bare NiSi(010), in the setting Pnma, whose b is the shortest axis versus amorphous SiO2 with 4.1 OH per nm², initial uptake of (cyclopentadienyl)tris(dimethylamido)hafnium with no inhibitor, at 10 Pa precursor / transition-state theory on optB88-vdW//r2SCAN+rVV10 (no better than guessing on published processes) (remark: r2SCAN+rVV10 missed its lab check on sticking probabilities; first steps on ideal surfaces, not a film's selectivity; one patch of a glass that a learned potential made; the limits are for a further step that takes 1 s or no time; the slab has a lower form; this approach missed its lab check on selectivity; uptake on NiSi(010) may be too high) / lower-bound estimate of the decadic logarithm of the uptake-rate ratio of NiSi(010) to SiO$_2$ at 150 °C -3.7 / lower-bound estimate of the decadic logarithm of the uptake-rate ratio of NiSi(010) to SiO$_2$ at 250 °C -6.3 / lower-bound estimate of the decadic logarithm of the uptake-rate ratio of NiSi(010) to SiO$_2$ at 350 °C -7.1 / upper limit of log10 of the uptake rate on NiSi(010) over that on SiO$_2$ at 150 °C 0.0 / upper limit of log10 of the uptake rate on NiSi(010) over that on SiO$_2$ at 250 °C 0.0 / upper limit of log10 of the uptake rate on NiSi(010) over that on SiO$_2$ at 350 °C 0.0